Calculated properties

Crystal  Symmetry  Case  Functional  Remark  Result
Li₂TaO₃  C2/m, monoclinic  -  r2SCAN with spin–orbit coupling  The undoped crystal's own electrons and holes change the coefficient by 10 μV/K or more up to 10¹⁸ per cm³ at 600 K and up to 10¹⁹ at 900 K, and the second set's often at heavier doping and lower temperature too. Those values hang on the gap, and on giving electrons and holes the same relaxation time. r2SCAN usually makes a gap too narrow. HSE06 gives these bands a gap of 1.46 eV  intrinsic conductivity normalised by the relaxation time τ at 600 K 0.013 ×10¹⁸ per Ω m s; intrinsic conductivity normalised by the relaxation time τ at 900 K 0.20 ×10¹⁸ per Ω m s
MgRuSn₄  I4/mcm, tetragonal  -  r²SCAN  -  average Mg vibrational frequency ω_av 223 cm⁻¹; average Ru vibrational frequency ω_av 149 cm⁻¹; average Sn vibrational frequency ω_av 117 cm⁻¹
Mg2InNbO6  R3  -  r²SCAN  -  implicit (volume expansion) part of the temperature derivative of the energy gap at 300 K -0.05 meV/K; lattice expansion contribution to the zero-point renormalization of the band gap -19 meV; band gap shift at 300 K due to zero-point and thermal lattice expansion -26 meV
Y₂TiMoO₈  I4̄, tetragonal  positive charge carriers (holes)  HSE06 with spin–orbit coupling  -  Seebeck coefficient α for a doping density of 1e+18/cm³ at 600 K 834 μV K⁻¹; Seebeck coefficient α for a doping density of 1e+19/cm³ at 600 K 635 μV K⁻¹; Seebeck coefficient α for a doping density of 1e+20/cm³ at 600 K 437 μV K⁻¹; Seebeck coefficient α for a doping density of 1e+21/cm³ at 600 K 240 μV K⁻¹
LiGaSi  F4̄3m, cubic  -  r²SCAN  -  F_vib(50 K) 47 meV per atom; F_vib(100 K) 45 meV per atom; F_vib(200 K) 34 meV per atom; F_vib(298 K) 13 meV per atom; F_vib(600 K) -91 meV per atom; F_vib(1000 K) -286 meV per atom
BaTe₃  P4̄2₁m, tetragonal  positive charge carriers (holes)  HSE06 with spin–orbit coupling  -  Seebeck coefficient α for a doping density of 1e+18/cm³ at 300 K 665 μV K⁻¹; Seebeck coefficient α for a doping density of 1e+19/cm³ at 300 K 467 μV K⁻¹; Seebeck coefficient α for a doping density of 1e+20/cm³ at 300 K 274 μV K⁻¹; Seebeck coefficient α for a doping density of 1e+21/cm³ at 300 K 104 μV K⁻¹
sulvanite-type Cu3TaS4  P-43m  holes  r2SCAN with spin–orbit coupling  -  (S²σ/τ)_max at T = 300 K 15 ×10¹⁰ W/(m K² s); (S²σ/τ)_max at T = 600 K 37 ×10¹⁰ W/(m K² s); (S²σ/τ)_max at T = 900 K 52 ×10¹⁰ W/(m K² s)
LaAuAl3  I4mm  -  PBEsol with spin–orbit coupling  -  ħω_ph at 50% of cumulative ρ(77 K) 11 meV